DFT results

crystal & symmetry & system & method & remark & HSE06-D4 E$_{ad}$ of F [eV] \\
\hline
GaAl$_{5}$O$_{9}$(100) & C2/m & - & the study of adsorption in HSE06+D4 (starting from r²SCAN's structures) & - & 2.81 \\
Sr$_{5}$Ga$_{6}$O$_{14}$(101) & P2$_{1}$/c & - & the study of adsorption in HSE06+D4 (starting from r²SCAN's structures) & - & 1.17 \\
ordered Zr$_{0.75}$Ti$_{0.25}$O$_{2}$(001) & I-42m & - & the study of adsorption in HSE06+D4 (starting from r²SCAN's structures) & on one of two sides that nearly tie & 1.41 \\
CaZrO$_{3}$(0001) & R-3 & slab: large & the study of adsorption in HSE06+D4 (starting from r²SCAN's structures) & - & 1.58 \\
ScAlO$_{3}$(100) & C2/m & - & the study of adsorption in HSE06+D4 (starting from r²SCAN's structures) & - & 2.33 \\
BaAl$_{2}$ZrO$_{6}$(001) & P-1 & - & the study of adsorption in HSE06+D4 (starting from r²SCAN's structures) & - & 2.35 \\
GaAlO$_{3}$(100) & P2$_{1}$/m & slab: large & the study of adsorption in HSE06+D4 (starting from r²SCAN's structures) & - & 2.84 \\